Computed values

compound	symmetry	functional	mean distance from Se to its 12 nearest neighbours [Å]	mean distance from Te to its 12 nearest neighbours [Å]
La<sub>4</sub>S<sub>2</sub>TeSeH<sub>4</sub>	C2/m	r²SCAN	3.190	3.209